Simulation summary

Task: estimate the PBEsol+D3(BJ)+SOC result for NiAs-type barium oxide [P6_3/mmc] (uniaxial [1-100] strain of -1.2%).
Answer: volume 19.2 Å³ per atom

Q: What does PBEsol give for CGe2PbSi2 [P3m1]?
A: The bulk modulus is 80 GPa.

Q: What does PBEsol give for PtSiSn2Sr [I4mm] (remark: without LO-TO splitting)?
A: The top optical phonon is 364 cm⁻¹.

Task: estimate the LDA result for Mg3Sr3As4P2 [P-62m] (remark: doubtful: the cells may differ in a second way, such as a distortion that only some of them made, so their differences needn't come from the stated change).
Answer: volume 23.7 Å³ per atom

Q: What does rigid-ion Morse (force field) give for beta-aluminum titanate [Cmcm] (uniaxial [001] strain of -2%) (remark: doubtful: it relaxed to a cell whose proportions differ from the given one's by over 8%)?
A: The energy relative to the unstrained cell is 2.272 meV/atom and the uniaxial stress, positive in tension is -3.682 GPa.

Task: estimate the PBEsol result for GaIn2Na3O6 [P-31m] (uniaxial [0001] strain of +1%).
Answer: energy relative to the unstrained cell 0.781 meV/atom and uniaxial stress, positive in tension 2.071 GPa

Task: estimate the PBEsol result for Li2Se3Si [Cc] (at the lattice parameters of Li2SiS3).
Answer: static permittivity 7.9

Q: What does HSE12s give for MnP-type PdGe [Pnma]?
A: The calculated band gap is 0.00 eV.

Q: What does SevenNet-0 (machine-learned potential) give for V2WMo [Fm-3m] (at 3 GPa)?
A: The volume is 14.4 Å³ per atom.

Q: What does HSE06 give for Pb6SSe4Te [P3m1]?
A: The energy of formation is -0.57 eV per atom.

Q: What does PET-OMat-S (machine-learned potential) give for CMo2NRuW [C2]?
A: The volume is 12.2 Å³ per atom.

Q: What does optB88-vdW give for CdCl6Na2Sr [Fm-3m]?
A: The mean electron mass is 0.43 electron masses.